At the DD-r2SCANH level, NaSc2BiO6 (R3) (remark: doubtful) shows a calculated largest Eg near the Fermi energy of 4.079 eV.
At the PBEsol level, Mo_Hf in HfTa2N (P4/nmm) (1/8 substitution) shows an electronic density of states near the Fermi level (within about 0.4 eV) of 0.702 states/eV per atom.
At the HSE06 level, Hf_Sb in SnSb2Te4 (R-3m) (1/8 substitution) shows a calculated largest Eg near the Fermi energy of 0.770 eV and a calculated ε(lowest unoccupied) − ε(highest occupied) of 0.000 eV.
At the r2SCAN level, CdHg4S4Te (I-4m2) shows a lattice constant a of 4.298 Å, a c-axis lattice parameter of 29.94 Å, a ρ_calc of 7.031 g/cm^3, a mean nearest-neighbour distance of 2.597 Å and a mean interatomic distance between sulfur and its 4 nearest neighbouring atoms of 2.576 Å.
According to optB86b-vdW, the (110) surface of NbNiSn (F-43m) (thickness t = 12.6 Å) has an electronic density of states near the Fermi level (within about 0.2 eV) of 0.708 states/eV per atom.
According to r2SCAN, the (110) surface of LaYAgCu (P4mm) (10.0 Å film) has a calculated bandgap of 0.00 eV.
According to r2SCAN, Li_Ga (site 1 of 2) in BaSrGa2Al2 (P4mm) (1/8 substitution) has an electronic density of states near the Fermi level (within about 0.4 eV) of 0.380 states/eV per atom.
According to HSE06, the (100) surface of SrTeF6 (C2/m) (thickness t = 8.9 Å) has an E_vac − E_VBM of 8.37 eV.